Calculated properties

hydrogen-covered silicon (110) surface, reaction BCl3(g) + H* → BCl2* + HCl(g) (exchange with a surface group; the two bonds swap partners) at a surface Si atom, 1.25 nm² cell by transition-state theory on ωB97M-V//r2SCAN+rVV10 with a CCSD(T) cluster correction (remark: not checked against measurements) => log10 k_ads→TS (k in s⁻¹) at 800 °C 2.2